Computed values

Ba1 Mn1 N2 (Cmce) | r2SCAN | nearest neighbours (Mn–N): 1.79 Å | nearest neighbours (Ba–N): 2.78 Å
Au1 Ga3 Sc2 (Pmm2) | r2SCAN | nearest neighbours (Ga–Ga): 2.49 Å | nearest neighbours (Au–Ga): 2.53 Å | nearest neighbours (Sc–Ga): 2.95 Å